Crystal, Symmetry, Functional, Result
BaSrAuBi, F-43m, r²SCAN+rVV10 and r²SCAN, stiffness coefficient c11 75.0 GPa; stiffness coefficient c12 19.2 GPa; stiffness coefficient c44 13.8 GPa
PdP2S6, #5, r²SCAN+rVV10 and r²SCAN, stiffness coefficient c11 101 GPa; stiffness coefficient c12 27.4 GPa; stiffness coefficient c13 5.3 GPa; stiffness coefficient c22 101 GPa; stiffness coefficient c23 5.9 GPa; stiffness coefficient c33 33.9 GPa
ordered Mg0.5Zn0.5O, #33, DFT (r2SCAN), stiffness coefficient c11 206 GPa; stiffness coefficient c12 115 GPa; stiffness coefficient c13 103 GPa; stiffness coefficient c22 203 GPa; stiffness coefficient c23 103 GPa; stiffness coefficient c33 185 GPa
AgAlSiO4, #82, DFT (r2SCAN), stiffness coefficient c16 0.3 GPa
SnV3O9, Cc, r²SCAN+U and HSE06, stiffness coefficient c11 63.8 GPa; stiffness coefficient c12 29.3 GPa; stiffness coefficient c13 12.2 GPa; stiffness coefficient c22 91.8 GPa; stiffness coefficient c23 34.9 GPa; stiffness coefficient c33 67.9 GPa
K2NdP5O15, #9, DFT (r2SCAN), stiffness coefficient c46 -0.3 GPa
Ca3ZnAl4O10, #29, DFT (r2SCAN), stiffness coefficient c44 61.6 GPa; stiffness coefficient c55 59.2 GPa; stiffness coefficient c66 50.1 GPa
GeTe2, #122, r²SCAN+rVV10 and r²SCAN, stiffness coefficient c11 32.6 GPa; stiffness coefficient c12 0.6 GPa; stiffness coefficient c13 22.0 GPa; stiffness coefficient c33 33.8 GPa; stiffness coefficient c44 22.7 GPa; stiffness coefficient c66 9.2 GPa